First-principles data

compound	space group	functional	remark	result
rhombohedral MnCoF6	R-3	DFT-HSE06	not the ground state	CBM effective mass 2.16 m0
tetragonal ZrPd	P4/nmm	AM05	-	DOS within ~0.2 eV of EF 0.877 states/eV per atom
InHBrI	R3m	HSE06+D3(BJ)	doubtful: it relaxed to a cell whose proportions differ from the given one's by over 8%	computed band gap Eg 0.53 eV
cubic Mg2LuAg	F-43m	DFT-PBEsol	-	bulk modulus B0 59 GPa
trigonal Sn4S2Se5Te	P3m1	rVV10	-	volume 26.9 Å^3/atom
tetragonal Mo2Ir	I4/mmm	DFT-HSE06	-	computed band gap Eg 0.00 eV
monoclinic Ba2SmZrO6	C2/m	DFT-PBEsol	-	net magnetic moment μ 0.40 μ_B/atom
cubic barium yttrium oxide	Fd-3m	EV93	-	⟨ε∞⟩ 3.748; mean long-wavelength refractive index 1.936; birefringence (ne − no) 0.000
cubic Co2AlSi3	Pn-3m	DFT-r2SCAN	-	ρ 4.882 g/cc; average nearest-neighbor distance ⟨dNN⟩ 2.330 angstrom; unit cell dimension a 5.382 angstrom; average distance between Si and its 4 nearest neighbours 2.330 angstrom; average distance between Al and its 4 nearest neighbours 2.330 angstrom
cubic CaPdF6	Fm-3m	DFT-r2SCAN	doubtful	orientationally averaged effective hole mass (harmonic average) 4.595 m0
Se3S	P1	rVV10	-	volume 28.2 Å^3/atom
Mg3Rh4Al	P4/mmm	mBEEF	-	volume 14.1 Å^3/atom